Simulation summary

Crystal	Symmetry	System	Theory	WF [eV]
Ba3Sr2Ca	Cmmm	(100) face, 16.6 Å thick film	r2SCAN+SOC	2.5